First-principles data

Crystal; Symmetry; System; Method; Distance from B to Ge (the 4 nearest Ge) [Å]; Stretching force constant between B and Ge (the 4 nearest Ge) [eV/Å²]
zinc-blende GeSi; F-43m; B on Si's site, ordered model, charge -1; HSE06; 2.15; 6.1